[r2SCAN on HSE06 geometries] α-alumina, Ge_Al–Zr_Al complex, charge -1, spin 1/2, about C3 symmetry, nucleus: Al with 6 O at 1.85 to 1.98 Å, 4.75 Å from the atom with the most spin, mean of 3 alike (remark: the isotropic part lacks core polarization): ²⁷Al Fermi contact coupling A_iso = 4.94 MHz, b(²⁷Al) = (A_∥ − A_iso)/2 = 0.33 MHz